We ran HSE06-D3(BJ)//r²SCAN+rVV10 on the reaction O-MoCl4* + GeH4 → O-MoHCl3* + GeH3Cl (ligand swap with a co-reactant; following O-H* + MoCl5 → O-MoCl4* + HCl; the grafted Mo is bonded to one O of the surface) on hydroxylated α-cristobalite SiO2(101) with 4.9 single silanols per nm² (1.63 nm² slab cell) (remark: not checked against measurements) and found that its transition-state energy relative to the adsorbed state is 0.72 eV, its apparent activation energy (TS relative to the separated reactants) is 0.53 eV, its activation energy of the reverse reaction starting from the adsorbed products is 0.90 eV and its maximum uphill energy along the full pathway through desorption, from any state to any later one is 0.72 eV.
When the gas-phase reaction HCOOH → COOH + H is calculated with a collision-limit estimate on ωB97M-V//PBE0-D3(BJ) with Lindemann falloff (remark: not checked against measurements), the log10 of the upper-bound rate coefficient in s⁻¹ (300 °C, 100 Pa N2 buffer gas) is -23.6.
We ran GGA-PBEsol on Be migration by the vacancy mechanism in α-Al2O3 in R-3c (path: the lowest for long-range travel within one plane, on Al's site, paired with a vacancy of Al, charge -4) (remark: the pair may not be bound; a rival form or path lies close; not checked against measurements) and found that its migration volume ΔVm = ∂Em/∂P is 5.6 Å³, its slope of migration energy vs. tensile biaxial strain in the (001) plane is -56 meV/%, its min. dE_m/dε over orientations (uniaxial stress ∥ [100], tensile ε > 0) is -53 meV/% and its max. dE_m/dε over orientations (uniaxial stress ∥ [100], tensile ε > 0) is 38 meV/%.
We ran LDA on r²SCAN+rVV10 geometries on an unsupported 6-cation-layer ZrO2 (001) slab cleaved from the monoclinic P21/c phase (surface loading of 4 H2O for every 27 Å² of each face) (remark: not checked against measurements; some molecules are loosely bound and turn easily; sensitive to the arrangement of H) and found that its absolute value of the vacuum-level discontinuity across the film is 0.01 eV.